First-principles data

According to r²SCAN, Gd4NaS5 (R-3m) has a bulk modulus of 68 GPa. According to r²SCAN, the (0 0 1) CaF4Mg surface (P21/c) has a surface energy of 0.7 J/m2.